First-principles data

r2SCAN+rVV10 run on Rb₃As₉P₂ (Pbcn) finished: calculated energy band gap = 1.61 eV